Computed values

r2SCAN predicts that interstitial boron in the Σ5 (210)[001] symmetrical tilt grain boundary of face-centred cubic Cu (GB area per B atom 0.14 nm², pulled perpendicular to the GB at 0 K with Poisson contraction suppressed, GBs spaced 12 Å apart in a 30-site bicrystal of minimum transverse size 3.6 Å) (remark: not checked against measurements) has a change in ideal tensile strength (ITS) with respect to the undoped grain boundary of 12.9 %.